When Ag on the Sr site (AgSr) in SrCa₂WN₄ (Pmn2₁) (substituted fraction x = 1/4) is calculated with MACE-MPA-0 (machine-learned potential), the ΔE_sub is 3.51 eV.
When the (112̄0) face of LuBiO₃ (R3c) (11.8 Å thick) is calculated with r2SCAN, the IP is 5.90 eV.
When a neutral Sn-site vacancy (VSn) in La₄Ga₃Sn (Pmm2) (32 atoms/cell) is calculated with HSE12s, the density of states N(E) averaged over approximately EF ± 0.4 eV is 0.869 states/eV per atom.
We ran LDA on Br on the Se site (BrSe) in a sheet of Pd₂Te₂SeS (substituted fraction x = 1/4) (remark: doubtful) and found that its work function φ is 6.18 eV.
We ran LDA on Ca on the Mg site (CaMg) in MgSc₃Ir₂ (P4/mmm) (substituted fraction x = 1/4) (remark: doubtful: it includes the strain energy of another functional's geometry) and found that its ΔE_sub is 0.74 eV.
When a neutral Ca-site vacancy (VCa) (site 1 of 2) in Ca₃Mg₄La (P4/mmm) (supercell size: 32 atoms, reference: pure elements) is calculated with r2SCAN, the formation enthalpy is 1.48 eV.
When Li₂NiCu₉ (P3̄m1) is calculated with SevenNet-l3i5 (machine-learned potential), the V/N is 11.7 A^3/atom.
We ran r2SCAN on Li on the Ag site (LiAg) in PtAgCu₂ (P4/mmm) (substituted fraction x = 1/8) and found that its unit cell dimension a is 2.806 Å, its c lattice constant is 6.991 Å, its average nearest-neighbor distance at the 12-coordinate dopant site is 2.698 Å and its ΔV_atom/V_atom is -0.729 %.
When Au on the Ru site (AuRu) in CaRu₂Zn₂B (P4/mmm) (substituted fraction x = 1/8) is calculated with BEEF-vdW, the density of states N(E) averaged over approximately EF ± 0.4 eV is 0.503 states/eV per atom.
We ran PBEsol on Se on the P site (SeP) (site 1 of 4) in Ga₂PAs (Pm) (substituted fraction x = 1/8) (remark: doubtful) and found that its ΔE_sub is 0.51 eV.
When the (001) face of LaRhBN (P4/nmm) (22.4 Å thick) is calculated with PBEsol, the γ_surf is 1.05 J m-2.
When a slab model of the (100) surface of Mg₃Hf₂TiN₆ (approximately 13 Å thick, indexed in the ordered unit cell, with Zn on the outermost Mg sites) is calculated with PBEsol, the nearest-neighbor distance averaged over all atoms is 2.108 Å, the thickness d from the bottommost to the topmost atom is 11.02 Å and the substituent–host NN distance in the slab is 2.123 Å.
We ran PBEsol on the (101̄0) face of Co₂AuCuSn₄ (P3̄m1) (3.5 Å thick) (remark: doubtful) and found that its total magnetic moment per atom is 0.17 Bohr magnetons per atom.
We ran HSE06 on the (100) face of Ga₃Al₂N₂P₃ (I4̄m2) (3.6 Å thick) (remark: doubtful: the cells may differ in a second way, such as a distortion that only some of them made, so their differences needn't come from the stated change) and found that its calculated bandgap is 1.99 eV.
We ran r2SCAN on CdHfN₂ (P3m1) and found that its V/N is 13.6 A^3/atom.
When a neutral In-on-Ag antisite (site 4 of 5) in Au3Ag12In (P4/mmm) (32-atom cell) is calculated with BEEF-vdW, the density of states N(E) averaged over approximately EF ± 0.4 eV is 0.272 states/eV per atom.